Crystal & Space group & Method & Remark & Energy of mixing from Sr2CaAl7 and Sr2CdAl7 in the P-4m2 structure [meV/atom] \\
\hline
Sr4CaCdAl14 & No. 121 & vdW-DF & doubtful: it includes the strain energy of another functional's geometry & 9.361 \\